{"compound": "ferroelectric orthorhombic HfO2", "system": "Si(Hf)–H(i), charge 0, spin 1/2, about C1 symmetry, nucleus: O with 1 Si at 1.64 Å and 2 Hf at 2.19 to 2.21 Å, 1.64 Å from the atom with the most spin", "method": "PBEsol on HSE06 geometries", "remark": "this charge is never the stable one; the electron may be partly the host's own; the sign means little, as η is near 1", "nuclear quadrupole coupling constant of ¹⁷O [MHz]": -2.75}
{"compound": "Sn_6 cluster supported on a MoTe2 monolayer", "system": "lowest form found, unreacted with the surface", "method": "rev-vdW-DF2", "remark": "the same calculation in r2SCAN+rVV10 missed its lab check; the program warned about an electronic state", "mean adsorption energy per atom relative to free atoms (positive = exothermic) [eV]": 2.77}
{"compound": "Rh(acac)(CO)2 on the B-precovered Rh(211) slab, 11.2 B nm⁻²", "system": "1.78 nm² cell, acac: acetylacetonate", "method": "rev-vdW-DF2", "remark": "this method missed its lab check on clean surfaces; the surface itself rearranges", "Ead (negative = bound) [eV]": -3.36}
{"compound": "OH⁻-induced splitting of Si(GeH3)(OH)2-GeH3 (SiGe model cluster) at its Si–Ge bond under aqueous conditions", "system": "1 further explicit water, etchant at 1 mol/L, associative path", "method": "LC-ωPBE-D3(BJ)/SMD//B3LYP-D4", "remark": "this method missed its lab check; with so few waters the separated reactants lie too high, so the etchant seems too reactive", "Gibbs energy ΔG of the post-reactive complex relative to the reactants at infinite separation (25 °C) [kJ mol⁻¹]": -111.2}
{"compound": "wurtzite AlN", "space_group": "P63mc", "system": "Mg(Al)–H(i), charge -1, spin 1/2, about Cs symmetry, nucleus: Al with 4 N at 1.87 to 1.90 Å, 4.0 Å from the atom with the most spin", "method": "PBEsol on HSE06 geometries", "remark": "this charge is never the stable one; the isotropic part lacks core polarization", "²⁷Al isotropic hyperfine coupling constant [MHz]": 30.6, "b(²⁷Al) = (A∥ − A_iso)/2 [MHz]": 2.36}
{"compound": "amorphous Ga-Zn mixed oxide with a molar Ga-to-Zn ratio of 1:2", "system": "O atom (bonded to 2 Ga and 1 Zn; 3.18 Å from the defect) at interstitial H (charge -1; as a hydroxyl; nearest metals Zn at 2.4 Å, Zn at 2.6 Å, Zn at 2.6 Å, Zn at 2.6 Å and Zn at 2.7 Å)", "method": "DFT-r2SCAN", "remark": "such values missed their lab check; a learned potential made the glass; metals trap two of the electrons, and in HSE06 such forms are almost never as stable as charge +1; includes a lasting rearrangement of the glass", "¹⁷O quadrupole coupling C_Q (eQV_zz/h) [MHz]": 5.66, "quadrupolar asymmetry parameter ηQ": 0.23}
{"compound": "Mo(C6H6)2 adsorbed on the Si-terminated Mo5Si3(110) surface", "method": "detailed balance with unit sticking on optB88-vdW//rev-vdW-DF2", "remark": "the same calculation in rev-vdW-DF2 missed its lab check on binding energies", "log10 of the desorption rate constant in s⁻¹ at 200 °C": 4.4, "log10 of the desorption rate constant in s⁻¹ at 300 °C": 6.4, "log10 of the desorption rate constant in s⁻¹ at 400 °C": 7.8}
{"compound": "bare Mo(110)", "system": "band of the symmetric Mo-C stretch of CH bonded to two C and two Mo (mixed with the Mo-C stretch of CH bonded to two C and Mo; skeletal bend at CH bonded to two C and two Mo; one mode per cell) at the reacting site after the step RuCp2 → Ru(C5H5)* + C5H5*, 1.1 nm² cell", "method": "rev-vdW-DF2", "remark": "the product may have lower forms", "mean internuclear distance r of the bonds taking part in the stretch [Å]": 2.355}